Calculated properties

With r2SCAN, we obtain for the (112) antiphase boundary in boron arsenide (space group F-43m) (supercell containing two inequivalent boundaries, period 30 Å) (remark: not checked against measurements; an upper limit for either boundary, as the two edges lie on different ones) a theoretical bandgap narrowing of 0.580 eV.